Calculated properties

formula	system	functional	remark	result
wurtzite GaN co-doped with Mg (12.5% of cation sites) and Sn (12.5% of cation sites)	fully relaxed, single Ga36Mg6Sn6N48 SQS, single domain	r2SCAN+rVV10	this method missed its lab check	d33 4.4 pm/V; d31 -2.1 pm/V; d15 -4.0 pm/V; effective piezoelectric coefficient d33,f of a clamped film along c 3.20 pm/V
polar Pca2₁ phase of Hf0.5Zr0.5O2 with 6.25 cat.% Y and H on 3.12% of anion sites	cell and ions relaxed to zero stress, single Hf15Zr15Y2O62H2 SQS cell, single-domain state, 1 along the long axis, 3 along P measured from the fluorite phase	r²SCAN	not checked against measurements	d33 -1.7 pm/V; d31 -3.2 pm/V; d32 -2.4 pm/V; d15 -2.9 pm/V; d24 7.2 pm/V; effective piezoelectric coefficient d33,f of a clamped film along c -3.36 pm/V
tin-doped wurtzite ZnO (2.08% of the cation sites) with 2.08% compensating cation vacancies	fully relaxed, single Zn46SnO48 SQS, single domain	r2SCAN+rVV10	this method missed its lab check	d33 15.9 pm/V; d31 -7.0 pm/V; d15 -13.8 pm/V; effective piezoelectric coefficient d33,f of a clamped film along c 7.98 pm/V
polar orthorhombic (Pca21) HfO2 with Y on 6.25% of the cation sites and V on 6.25% of the cation sites	stress-free, one quasi-random Hf28Y2V2O64 cell, single domain, axis 1 the long one and 3 along the polarization as counted from fluorite	r²SCAN	not checked against measurements; functionals disagree widely	d33 -2.1 pm/V; effective piezoelectric coefficient d33,f of a clamped film along c -5.37 pm/V
wurtzite GaN co-doped with Zn (12.5% of cation sites) and Ge (12.5% of cation sites)	fully relaxed, single Ga36Zn6Ge6N48 SQS, single domain	PBEsol	the same calculation in r2SCAN+rVV10 missed its lab check	d33 2.7 pm/V; d31 -1.5 pm/V; d15 -3.3 pm/V; effective piezoelectric coefficient d33,f of a clamped film along c 1.91 pm/V
Gd-doped polar orthorhombic Hf0.25Zr0.75O2 (Pca2₁) with Gd on 6.25% of cation sites and charge-compensating vacancies on 1.56% of O sites	cell and ions relaxed to zero stress, single Zr23Hf7Gd2O63 SQS cell, single-domain state, 1 along the long axis, 3 along P measured from the fluorite phase	r²SCAN	not checked against measurements	d33 -1.9 pm/V; d31 -3.0 pm/V; d32 -2.9 pm/V; d15 -3.5 pm/V; d24 8.0 pm/V; effective piezoelectric coefficient d33,f of a clamped film along c -3.77 pm/V
Fe-doped wurtzite GaN with Fe on 16.7% of cation sites	fully relaxed, single Ga40Fe8N48 SQS, single domain	HSE06	the same calculation in r2SCAN+rVV10 missed its lab check; an electronic state is unsure	d33 2.9 pm/V; d31 -1.4 pm/V; d15 -2.6 pm/V; effective piezoelectric coefficient d33,f of a clamped film along c 2.05 pm/V
Sc- and P-codoped o-Hf0.5Zr0.5O2 (Pca2₁), Sc at 9.38% and P at 9.38% of the cation sublattice	cell and ions relaxed to zero stress, single Hf13Zr13Sc3P3O64 SQS cell, single-domain state, 1 along the long axis, 3 along P measured from the fluorite phase	r2SCAN+rVV10	not checked against measurements	d33 1.5 pm/V; d31 -1.4 pm/V; d32 -3.8 pm/V; d15 1.3 pm/V; d24 13.5 pm/V; effective piezoelectric coefficient d33,f of a clamped film along c -0.60 pm/V
polar Pca2₁ phase of Hf0.5Zr0.5O2 with 6.25 cat.% Al and F on 3.12% of anion sites	cell and ions relaxed to zero stress, single Hf15Zr15Al2O62F2 SQS cell, single-domain state, 1 along the long axis, 3 along P measured from the fluorite phase	HSE06	not checked against measurements	d33 -1.6 pm/V; d31 -7.6 pm/V; d32 -1.5 pm/V; d15 -7.6 pm/V; d24 5.2 pm/V; effective piezoelectric coefficient d33,f of a clamped film along c -3.65 pm/V
Sr- and W-codoped o-HfO2 (Pca2₁), Sr at 3.12% and W at 3.12% of the cation sublattice	cell and ions relaxed to zero stress, single Hf30SrWO64 SQS cell, single-domain state, 1 along the long axis, 3 along P measured from the fluorite phase	HSE06	not checked against measurements	d33 -1.9 pm/V; d31 -7.7 pm/V; d32 -1.1 pm/V; d15 -5.2 pm/V; d24 5.8 pm/V; effective piezoelectric coefficient d33,f of a clamped film along c -3.93 pm/V
polar orthorhombic (Pca21) Hf0.5Zr0.5O2 with La on 3.12% of the cation sites and P on 3.12% of the cation sites	stress-free, one quasi-random Hf15Zr15LaPO64 cell, single domain, axis 1 the long one and 3 along the polarization as counted from fluorite	r²SCAN	not checked against measurements	d33 -1.3 pm/V; d31 -5.0 pm/V; d32 -2.1 pm/V; d15 -3.0 pm/V; d24 8.0 pm/V; effective piezoelectric coefficient d33,f of a clamped film along c -3.56 pm/V
cerium-doped wurtzite ZnO (4.17% of the cation sites) with 4.17% compensating cation vacancies	fully relaxed, single Zn44Ce2O48 SQS, single domain	PBEsol	the same calculation in r2SCAN+rVV10 missed its lab check	d33 10.9 pm/V; d31 -5.9 pm/V; d15 -14.3 pm/V; effective piezoelectric coefficient d33,f of a clamped film along c 5.22 pm/V